LC-ωPBE-D3(BJ)/SMD//B3LYP-D4 run on aqueous cleavage of the Si-O bond of Si(OH)2-O in the ring Si(OH)2O(SiH2O)4 (a cluster model of SiO2) by HF2⁻ with NH4⁺, extra explicit H2O: 3, etchant: 1 mol/L, preassociated, mechanism: associative (remark: this method missed its lab check) finished: Gibbs energy barrier at 25 °C (largest rise from the reactants or any minimum reached first) = 47.1 kJ/mol, log10 of the Eyring rate per bond in s⁻¹ (25 °C, 1 mol/L of preassociated etchant) = 4.5
ωB97M-V/SMD//B3LYP-D4 run on the aqueous cleavage of the Sn-O bond of Sn(OH)3-OSn(OH)3 (a cluster model of SnO2) by F⁻, 4 further explicit waters, etchant at 1 mol/L, a path on which the metal first binds the new group (remark: this method missed its lab check; the metal has fewer neighbors than in many solids, so may react far more easily than its film; the metal may hold too few waters; ωB97M-V's barriers on metals are below measured ones; forms with a further bridge, which can be much lower, were left out) finished: Gibbs energy barrier at 25 °C (largest rise from the reactants or any minimum reached first) = 55.8 kJ/mol, log10 of the Eyring rate per bond in s⁻¹ (25 °C, 1 mol/L of etchant) = 3.0
LC-ωPBE-D3(BJ)/SMD//B3LYP-D4 run on aqueous-phase hydrolysis of the Si-O linkage by water in the Si(OSiH3)F2-OSiH3 cluster representing SiO2, +6 explicit H2O, pure H2O, associative (remark: this method missed its lab check) finished: Gibbs energy barrier at 25 °C (largest rise from the reactants or any minimum reached first) = 45.3 kJ/mol, log10 of the Eyring rate per bond in s⁻¹ (25 °C, in pure water) = 4.9